the (-101) twin boundary in monoclinic HfO2 by r²SCAN (remark: not checked against measurements) → grain boundary energy per unit area 0.742 J/m2, volume expansion per unit grain boundary area 0.06 Å
polar orthorhombic (Pca21) HfO2 with uncompensated vacancies on 3.12% of the O sites, (001) film at 0% biaxial strain, Hf32O62 cell, single domain, axis 1 the long one and 3 along the polarization as counted from fluorite by r2SCAN+rVV10 → clamped-ion contribution to the piezoelectric constant e33 0.62 C/m2, piezoelectric tensor component e33, internal-displacement contribution -2.27 C/m2, C33 (clamped-ion) 438 GPa